{"formula": "Si(001) with an overlayer of SiO2", "case": "Si dangling bond (backed by three O) with added NH2 (charge 0; 2.7 Å into the amorphous SiO2 from the interface; nearest its centre are N at 0.3 Å, H at 1.1 Å and H at 1.1 Å) in a stack", "xc": "PBEsol on HSE06 geometries", "remark": "atoms' shifts narrowly missed their lab check; one small model of the interface", "initial-state contribution to the defect-induced Si 2p binding-energy shift of an atom 1.5 Å from the defect's center [eV]": 0.25, "mean initial-state O 1s core-electron binding energy shift (ΔCEBE) induced by the defect on 2 atoms lying 2.5 Å from its centre [eV]": 0.07, "initial-state contribution to the defect-induced O 1s binding-energy shift of an atom 2.6 Å from the defect's center [eV]": -0.12, "defect-induced initial-state O 1s binding-energy shift for one atom 3.2 Å from the defect center (lower-valued of 2 site types at that distance) [eV]": -0.29, "defect-induced chemical shift of the oxygen 1s binding energy (initial state, one atom, higher-valued of 2 environments at 3.2 Å from the defect centre) [eV]": 0.08, "initial-state contribution to the defect-induced O 1s binding-energy shift of an atom 3.3 Å from the defect's center [eV]": 0.12}